Computed values

r2SCAN run on cubic yttrium(III) oxide, vacancy-Al pair (V_O–Al_Y), charge state -2, at the Y site coordinated by 6 O at 2.25–2.33 Å (remark: such values missed their lab check, which had only other elements) finished: initial-state Y 3d binding-energy shift from the perfect crystal (one atom 4.1 Å from the defect's centre, the higher in value of 2 sorts there) = -0.68 eV, initial-state Y 3d binding-energy shift from the perfect crystal (one atom 5.0 Å from the defect's centre) = -0.62 eV